Calculated properties

We ran PET-MAD-S 1.6 (machine-learned potential) on orthorhombic Al<sub>3</sub>P<sub>2</sub>Sb (Imm2) and found that its cell volume per atom is 23.2 Å³ per atom. When the (100) face of monoclinic GaNbO<sub>4</sub> (C2/m) (slab thickness = 6.0 Å) is calculated with DFT-LDA, the calculated smallest direct gap is 3.624 eV. When the (111) face of cubic Ag<sub>2</sub>O (Pn-3m) (slab thickness = 10.9 Å) is calculated with DFT-LDA, the electron affinity is 5.01 eV. We ran PBE+D3(BJ) on a two-dimensional (2D) nanosheet of monoclinic Hf<sub>4</sub>S<sub>10</sub>Zr (C2/m) (1-layer slab) and found that its avg. NN distance r<sub>NN</sub> is 2.541 angstrom, its distance between the outermost atomic planes is 2.922 angstrom, its a-axis length is 3.620 angstrom and its b-axis lattice constant is 31.31 angstrom. When the (110) face of cubic CuNi (Pm-3m) (slab thickness = 10.0 Å) is calculated with GGA-PBE, the D(E) averaged from about 0.2 eV below to about 0.2 eV above E<sub>F</sub> is 1.388 states/eV per atom, the spin polarization near the Fermi level is -64.25 % and the maximum site-projected spin moment is 0.393 μ_B. We ran GGA-PBE on the (001) face of monoclinic NbO<sub>4</sub>Y (P2/c) (slab thickness = 10.5 Å) (remark: doubtful: it includes the strain energy of another functional's geometry) and found that its surface energy per unit area is 0.83 J m⁻². We ran MACE-MPA-0 (machine-learned potential) on a neutral In vacancy in CuAu-I ordered InGaAs2 (P-4m2) (32-atom cell, from the pure elements) and found that its energy of formation is 1.82 eV. We ran r2SCAN meta-GGA on a neutral missing N atom in rhombohedral CNNbTi (R3m) (28-atom supercell, referenced to the pure elements) and found that its energy of formation is 2.20 eV. We ran GGA-PBE on the (100) face of tetragonal AgBrCl<sub>3</sub>Li<sub>3</sub> (I4mm) (slab thickness = 10.3 Å) and found that its E<sub>vac</sub> − E<sub>VBM</sub> is 5.89 eV. When tetragonal CdIn<sub>4</sub>O<sub>8</sub>Zn (I-4m2) is calculated with HSE06@PBE, the calculated largest energy gap near the Fermi level is 2.596 eV and the calculated HOMO-LUMO energy gap ΔE<sub>HL</sub> is 2.596 eV. We ran PET-OMAD-S+D3(BJ) (machine-learned potential) on a sheet of W2S3Se (Cm) (1 layer) and found that its cleavage energy is 0.91 J m⁻². When the (11-20) face of CuPt-type AsGa<sub>2</sub>Sb (slab thickness = 8.3 Å) is calculated with PET-OMat-S (machine-learned potential), the surface energy per unit area is 0.44 J m⁻². We ran r2SCAN meta-GGA on the (010) surface of ScZrGa2Ge2 (Amm2) (7.7 Å film) and found that its avg. NN distance r<sub>NN</sub> is 2.735 angstrom, its vertical distance between the film's topmost and bottommost nuclei is 6.751 angstrom and its shortest interatomic distance is 2.552 angstrom. We ran GGA-PBEsol on the (110) surface of SiO2 (I-4) (18.8 Å film) and found that its E<sub>vac</sub> − E<sub>VBM</sub> is 8.13 eV. As measured, SiO2 (amorphous) has an ionisation energy of 9.4 eV. We ran GGA-PBE on neutral La on the Gd site in rhombohedral GdH<sub>6</sub>La (R-3m) (32-site supercell) and found that its D(E) averaged from about 0.4 eV below to about 0.4 eV above E<sub>F</sub> is 0.105 states/eV per atom, its spin polarization near the Fermi level is -80.30 %, its net μ<sub>spin</sub> per cell is 20.78 μ_B and its maximum site-projected spin moment is 6.717 μ_B. When a two-dimensional (2D) nanosheet of rhombohedral PTe<sub>2</sub>TiZr (R3m) (1-layer slab) is calculated with PBE+D3(BJ), the E<sub>f</sub> is -0.96 eV per atom. When a two-dimensional (2D) nanosheet of orthorhombic BN (Fmm2) (2-layer) is calculated with HSE06@PBE, the electron affinity is 1.14 eV. When BN (cubic, F-43m) is measured, the electron affinity is -0.3 eV. When a neutral Ge-on-Si antisite (site 2 of 3) in Si3GeO8 (P1) (24-atom cell, from the pure elements) is calculated with GGA-PBEsol, the energy of formation is 3.65 eV. We ran GGA-PBE on Sr3HfTi2O9 (P-3m1) and found that its E<sub>f</sub> is -3.23 eV per atom. When CaWO4 (I41/a) is calculated with optB86b-vdW, the calculated bandgap energy is 4.05 eV. When a neutral missing Ti atom (site 2 of 2) in orthorhombic HfO<sub>8</sub>Ti<sub>3</sub> (C222) (36-site supercell) is calculated with GGA-PBEsol, the mean radial shift ⟨Δr⟩ of the defect's first neighbours (negative if inward) is 0.210 angstrom and the maximum change in position of a host atom is 0.646 angstrom. When the (10-10) surface of wurtzite AlN (P63mc) (5.4 Å film) is calculated with GGA-PBE, the calculated smallest direct gap is 2.631 eV. When bulk AlN (wurtzite, P63mc) is measured, the band gap is 6.0 eV (300 K). We ran GGA-PBEsol on L12 Fe<sub>3</sub>Ge and found that its net spin moment is 1.56 Bohr magnetons per atom. As measured, it has a saturation moment per atom of 1.65 μB (cubic L1_2 (ε1), 0 K). We ran DFT-LDA on the (110) face of cubic GaN (slab thickness = 9.7 Å) and found that its electron affinity is 4.67 eV. Experimentally, GaN (P63mc) has an electron affinity of 4.1 eV (n-type). We ran GGA-PBE on a neutral Nb vacancy in Ta3NbC4 (Cmmm) (32-atom cell, from the pure elements) and found that its energy of formation is 4.06 eV. We ran r2SCAN meta-GGA on a neutral Zn-on-Cd antisite in CdZn2Te3 (P3m1) (24-atom cell, from the pure elements) and found that its energy of formation is -0.09 eV. When the (110) surface of 3C-SiC (F-43m) (9.2 Å film, hydrogen-capped) is calculated with GGA-PBE, the E<sub>vac</sub> − E<sub>VBM</sub> is 5.09 eV. We ran GGA-PBE on the (010) face of orthorhombic Nb<sub>2</sub>O<sub>5</sub> (Pmmn) (slab thickness = 12.9 Å) and found that its E<sub>vac</sub> − E<sub>VBM</sub> is 5.79 eV. Experiment gives Nb2O5 (phase not stated) an ionisation energy of 7.79 eV. We ran PET-MAD-S 1.6 (machine-learned potential) on a Si-for-Al substitution in AlCTi<sub>2</sub> MAX phase (P6<sub>3</sub>/mmc) (1 of 8 replaced) and found that its ΔE<sub>sub</sub> is -0.27 eV. We ran PET-MAD-S 1.6 (machine-learned potential) on a two-dimensional (2D) nanosheet of Pb<sub>2</sub>S<sub>3</sub>SeSn<sub>2</sub> and found that its average in-plane Young's modulus Y<sub>2D</sub> is 44.35 N/m. When BiF5 (I4/m) is calculated with r2SCAN meta-GGA, the calculated bandgap energy is 2.36 eV. When a two-dimensional (2D) nanosheet of HfTe<sub>2</sub> is calculated with r2SCAN+rVV10 (remark: doubtful), the electron work function is 4.75 eV.